| crystal | space group | method | result |
|---|---|---|---|
| rhombohedral Y3Ag3SbS8 | R-3m | r2SCAN meta-GGA | average Bader charge of Ag 0.52 e; average Bader charge of Y 2.02 e; average Bader charge of Sb 1.49 e; average Bader charge of S -1.14 e |
| Sr2RhCu | Amm2 | r2SCAN meta-GGA | average Bader charge of Sr 1.24 e; average Bader charge of Rh -1.58 e; average Bader charge of Cu -0.90 e |
| orthorhombic RbY(SeO3)2 | Pnma | r2SCAN meta-GGA | average Bader charge of Rb 0.88 e; average Bader charge of Y 2.33 e; average Bader charge of Se 2.07 e; average Bader charge of O -1.22 e |
| trigonal Rb3Li2ZnF9 | P-3m1 | r2SCAN meta-GGA | average Bader charge of Rb 0.91 e; average Bader charge of Li 0.92 e; average Bader charge of Zn 1.76 e; average Bader charge of F -0.70 e |
| Ba2CaCu2ZnO6 | P4/mmm | r2SCAN+U | average Bader charge of Ba 1.55 e; average Bader charge of Ca 1.58 e; average Bader charge of Cu 1.05 e; average Bader charge of Zn 0.94 e; average Bader charge of O -1.29 e |
| tetragonal Mg3AgZn2 | P4/mmm | r2SCAN meta-GGA | average Bader charge of Mg 1.55 e; average Bader charge of Ag -1.61 e; average Bader charge of Zn -1.51 e |
| monoclinic KAl2Br7 | P21/c | r2SCAN+rVV10 | average Bader charge of K 0.87 e; average Bader charge of Al 2.36 e; average Bader charge of Br -0.80 e |
| triclinic Cu(NO3)2·6H2O | P-1 | r2SCAN+U+rVV10 | average Bader charge of N 0.90 e; average Bader charge of H 0.64 e; average Bader charge of Cu 1.35 e; average Bader charge of O -0.90 e |